In2Ga4PAs5 in Pmm2, neutral As vacancy (site 1 of 3), 24-atom cell; PBE+D3(BJ); theoretical highest occupied to lowest unoccupied eigenvalue gap: 0.000 eV
GaAlSbBi in P3m1, Si substituting for Bi, under +0.75% of biaxial strain in the (0001) plane (on the ordered crystal's own axes), 25% Si; DFT (PBE); theoretical highest occupied to lowest unoccupied eigenvalue gap: 0.000 eV
PbSnSeTe in No. 160, In_Sn, sublattice concentration 1/7; DFT-LDA; theoretical highest occupied to lowest unoccupied eigenvalue gap: 0.000 eV; theoretical widest gap in the density of states around E_F: 0.304 eV
trigonal Se in P3221, neutral H interstitial, 27-atom cell; DFT (PBE) (remark: doubtful: it relaxed to a cell whose proportions differ from the given one's by over 8%); theoretical highest occupied to lowest unoccupied eigenvalue gap: 0.000 eV
Pb2ZrTiO6 in Pm, neutral Pb vacancy, 30-atom cell; HSEsol; theoretical highest occupied to lowest unoccupied eigenvalue gap: 2.058 eV
GeSb2Se4, As_Se (next to 3 Sb) in a sheet, 25% As-doped, at an in-plane biaxial strain of +2.4%; LDA (VWN); theoretical highest occupied to lowest unoccupied eigenvalue gap: 0.000 eV
delafossite InCuO2 in No. 166, Ge_In, sublattice concentration 1/7; MS2; theoretical highest occupied to lowest unoccupied eigenvalue gap: 0.000 eV
In4PAs2Sb in Pmm2, neutral In vacancy (next to 2 As and 2 P), 32-atom cell; DFT (PBE); theoretical highest occupied to lowest unoccupied eigenvalue gap: 0.000 eV
CuPt-ordered InGaAs2 in R3m, Pb substituting for In, 1 in 7; RPBE; theoretical highest occupied to lowest unoccupied eigenvalue gap: 0.000 eV
GaAlBAs3 in P3m1, neutral Ga vacancy, 24-atom cell; SCAN; theoretical highest occupied to lowest unoccupied eigenvalue gap: 0.000 eV
AlGa3As4 in No. 156, V_As^{0} (site 4 of 4), supercell of 32 atoms; rev-vdW-DF2; theoretical highest occupied to lowest unoccupied eigenvalue gap: 0.000 eV
rhombohedral FeBiO3 in No. 161, Pb_Bi, sublattice concentration 1/6; DFT (PBEsol); theoretical highest occupied to lowest unoccupied eigenvalue gap: 0.000 eV
SnPb4Se4Te in No. 160, Br_Se (site 3 of 4), 8.33% Br doping; DFT (PBEsol); theoretical highest occupied to lowest unoccupied eigenvalue gap: 0.000 eV
Zn2Hg2S3Se in No. 156, Sb_S (next to 1 Hg and 3 Zn), sublattice concentration 1/12; DFT (PBE); theoretical highest occupied to lowest unoccupied eigenvalue gap: 0.000 eV
ZnMg3O4 in No. 12, Cu_Zn, sublattice concentration 1/4; mBJ; theoretical highest occupied to lowest unoccupied eigenvalue gap: 2.207 eV
SnK2O3 in No. 62, V_Sn^{0}, supercell of 24 atoms; HSE06 hybrid DFT; theoretical highest occupied to lowest unoccupied eigenvalue gap: 1.050 eV; net magnetic moment of the simulation cell (spin only): 2 μB; maximum atom-resolved spin moment: 0.457 μB